crystal, case, method, remark, shortest O–Ru bond length between adsorbate and surface [Å], internal O-O bond length of the adsorbate [Å]
C2H5-precovered Ru(0001) (5.9 C2H5 per nm²) with adsorbed O2, cell cross-section 1.02 nm^2, rev-vdW-DF2, an adsorbed state may be short-lived, 1.97, 1.50